Computed values

Mo4Al3 (I4/mmm), neutral V_Mo (next to 5 Al and 9 Mo), cell size N_atoms = 35 by PBEsol -> density of states N(E) averaged over approximately EF ± 0.4 eV 0.506 states/eV per atom
beta-Ti3Au, Co_Ti, 1-in-24 replacement by HSE06 -> density of states N(E) averaged over approximately EF ± 0.4 eV 0.562 states/eV per atom
TiCoPtCu (Pmmm) by vdW-DF3-opt2 -> density of states N(E) averaged over approximately EF ± 0.4 eV 0.433 states/eV per atom
VNi2Ga (I4/mmm), W_V, 1-in-8 replacement by HSE06 (remark: doubtful: it relaxed to a cell whose proportions differ from the given one's by over 8%) -> density of states N(E) averaged over approximately EF ± 0.4 eV 0.440 states/eV per atom
Zr4NiS8 (C2/m), neutral C_i, cell size N_atoms = 26 by PBEsol -> density of states N(E) averaged over approximately EF ± 0.4 eV 0.347 states/eV per atom
Ta2Pt2SiGe (Pm) by HSE06 -> density of states N(E) averaged over approximately EF ± 0.4 eV 0.253 states/eV per atom, arithmetic mean of the Voigt and Reuss shear moduli 90.05 GPa, VRH-averaged elastic modulus E 236.3 GPa, energy of mixing ΔE_mix (reference states: TaPtGe and TaPtSi, both in space group P21/m) 8.106 meV/atom, isotropic Poisson ratio (VRH) 0.312, vL (polycrystal) 4.681 km/s
V4Mo3 (R-3m) by LDA -> density of states N(E) averaged over approximately EF ± 0.4 eV 0.957 states/eV per atom
enargite-type Cu3SbS4, Zr_Cu (site 2 of 2), 1-in-12 replacement by r²SCAN+SOC -> density of states N(E) averaged over approximately EF ± 0.4 eV 0.392 states/eV per atom
Ni2Ag2In5Bi (P3m1) by PBEsol -> density of states N(E) averaged over approximately EF ± 0.4 eV 0.424 states/eV per atom
PtAuAg2 (Pmm2), Zn_Ag (next to 6 Ag, 4 Au and 2 Pt), 1-in-16 replacement by PBEsol -> density of states N(E) averaged over approximately EF ± 0.4 eV 0.375 states/eV per atom
NbMoN (P3m1), Pb_Nb, 1-in-9 replacement by LDA -> density of states N(E) averaged over approximately EF ± 0.4 eV 0.636 states/eV per atom
Ba2Pt3AgSn4 (P-4m2), Zn substituting for Sn (site 1 of 3), 1 in 16 by r²SCAN+SOC -> density of states N(E) averaged over approximately EF ± 0.4 eV 0.499 states/eV per atom
Cd3Sn4HgTe8 (C2/m) by LDA -> density of states N(E) averaged over approximately EF ± 0.4 eV 0.327 states/eV per atom
Y2Pd3ZnSi4 (P-4m2), Au substituting for Pd (4-fold site), 1 in 12 by HISS -> density of states N(E) averaged over approximately EF ± 0.4 eV 0.256 states/eV per atom
6R-TaSe2, Sb_Se (site 2 of 4), 1-in-16 replacement by HSE06+D3(BJ) -> density of states N(E) averaged over approximately EF ± 0.4 eV 0.416 states/eV per atom
Sr3CaZn4 (P4/mmm), W substituting for Ca, 1 in 4 by AM05 -> density of states N(E) averaged over approximately EF ± 0.4 eV 0.692 states/eV per atom
Ti2RhGa3 (P6_3/mmc), Pb_Ga (11-fold site), 1-in-18 replacement by HISS -> density of states N(E) averaged over approximately EF ± 0.4 eV 0.343 states/eV per atom
Mn2Co4ZnIn (P4/mmm) by PBEsol -> density of states N(E) averaged over approximately EF ± 0.4 eV 1.129 states/eV per atom, DOS spin polarization near EF 29.03 %, highest spin magnetic moment among all atomic sites 2.869 μ_B, MAE (positive for easy axis) 0.007 meV/atom, MAE per unit volume (positive for easy-axis anisotropy) 0.099 MJ/m³, M_orb for the most magnetic atomic species 0.018 μ_B
TaV7Cr2Mn2 (I4mm) by PBEsol -> density of states N(E) averaged over approximately EF ± 0.4 eV 0.883 states/eV per atom, energy of mixing ΔE_mix (reference states: V4CrMn and Ta4CrMn, both in space group P4/mmm) 19.89 meV/atom
Sc4Au2CuGa (R-3m) by r²SCAN+D3(BJ)-ATM+SOC -> density of states N(E) averaged over approximately EF ± 0.4 eV 0.662 states/eV per atom
Pt2CoPdNi4Si4 (I4mm) by vdW-DF-C09 -> density of states N(E) averaged over approximately EF ± 0.4 eV 0.390 states/eV per atom, energy of mixing ΔE_mix (reference states: PtPdNi2Si2 and PtCoNi2Si2, both in space group P4mm) -1.615 meV/atom
Ti6C2NO3 (C2/m), neutral C vacancy, 36-atom cell by HSEsol -> density of states N(E) averaged over approximately EF ± 0.4 eV 0.341 states/eV per atom
MnCu2O5 (C2/m) by r²SCAN -> density of states N(E) averaged over approximately EF ± 0.4 eV 0.508 states/eV per atom
Hf3Zr2TaN6 (P3m1), P substituting for N (site 1 of 6), 4.17% P by PBEsol -> density of states N(E) averaged over approximately EF ± 0.4 eV 0.291 states/eV per atom